DFT results

| Compound | Space group | lab value | Functional | B0 [GPa] |
|---|---|---|---|---|
| BaMn2Sb2 | I4/mmm | - | r²SCAN | 40 |
| MgZrN2 | P3m1 | - | r²SCAN | 176 |
| ScVGe | I4/mmm | - | r²SCAN | 119 |
| Li2HfAs2 | P-3m1 | - | r²SCAN | 63 |
| AuSc2F8 | C2/m | - | r2SCAN+rVV10 | 44 |
| Y2ZnS4 | Fd-3m | - | r²SCAN | 72 |
| Ni3C | R-3c | - | r²SCAN | 217 |
| CoSi2 | Cmce | CoSi2 (Fm-3m): bulk modulus 158 GPa (298 K, 660 A film on Si(100), from fitted C11 and C12, Brillouin scattering) | r²SCAN | 198 |
| GdTe | P-6m2 | - | r²SCAN | 61 |
| CsNaV2O6 | C2/c | - | r²SCAN | 30 |
| V2IrB2 | Cmmm | - | r²SCAN | 298 |
| TaMoOs4Ga2 | P4/mmm | - | GGA-PBE | 270 |
| Ag2PdO2 | Immm | - | r²SCAN | 106 |
| TiRe | Pm-3m | - | r²SCAN | 241 |
| Th4VS5 | R-3m | - | r²SCAN | 110 |
| Cs2Ag3InSe4 | P42/nnm | - | r2SCAN+rVV10 | 29 |
| AgO2 | Pa-3 | - | GGA-PBE | 77 |
| Sc3Ni2CuAl3 | P-6 | - | r²SCAN | 112 |
| CsRb2GaO3 | C2/m | - | r2SCAN+rVV10 | 43 |
| ScNiCuGa | F-43m | - | GGA-PBE | 117 |
| TlTaOCl4 | C2 | - | r2SCAN+rVV10 | 25 |
| LiAlTiO4 | Imma | - | r²SCAN | 153 |
| LiYSn | P63/mmc | - | r²SCAN | 57 |
| tolbachite (CuCl2) | C2/m | - | r2SCAN+rVV10 | 23 |